Calculations on Sr₇SiN₆ (Pbcn) with r²SCAN + SOC yield a valence spin splitting of 0.00 meV, a valence spin splitting coefficient α of 0.00 eV Å, a conduction spin splitting of 0.00 meV and a conduction spin splitting coefficient α of 0.00 eV Å.
Calculations on Rb3AuHCl (P21/m) with r²SCAN + SOC yield a valence spin splitting of 0.00 meV, a valence spin splitting coefficient α of 0.00 eV Å, a conduction spin splitting of 0.00 meV and a conduction spin splitting coefficient α of 0.00 eV Å.
With r²SCAN + SOC, we obtain for YKGeCl₆ (P3̄1c) a valence spin splitting of 0.00 meV, a valence spin splitting coefficient α of 0.00 eV Å, a conduction spin splitting of 0.00 meV and a conduction spin splitting coefficient α of 0.00 eV Å.
With r²SCAN + SOC, we obtain for La₃Ge₆N₁₁ (P4bm) a valence spin splitting of 0.00 meV and a conduction spin splitting of 0.00 meV.
Calculations on Sc₃TeCl₇ (P3m1) with r²SCAN + SOC yield a valence spin splitting of 0.00 meV and a conduction spin splitting of 0.00 meV.
Calculations on Nb₂Ag₂BaO₇ (Imm2) with r²SCAN + SOC yield a valence spin splitting of 0.00 meV and a conduction spin splitting of 0.00 meV.
Calculations on CuLuBaTe₂Se (Cmcm) with r²SCAN + SOC yield a valence spin splitting of 0.00 meV, a valence spin splitting coefficient α of 0.00 eV Å, a conduction spin splitting of 0.00 meV and a conduction spin splitting coefficient α of 0.00 eV Å.
Calculations on Ag₂LaSbSe₄ (Imma) with r²SCAN + SOC yield a valence spin splitting of 0.00 meV, a valence spin splitting coefficient α of 0.00 eV Å, a conduction spin splitting of 0.00 meV and a conduction spin splitting coefficient α of 0.00 eV Å.